Calculated properties

PBEsol predicts that rhombohedral Al$_2$PSb (space group No. 160) (-1.6% (0001) biaxial strain) has a cell parameter a of 4.041 angstrom, a lattice parameter c of 20.42 angstrom, a calculated density of 3.566 g/cc, a nearest-neighbor distance averaged over all atoms of 2.437 angstrom, a shortest center-to-vertex distance in the P coordination polyhedron of 2.369 angstrom and a maximum first-shell bond length around phosphorus of 2.435 angstrom.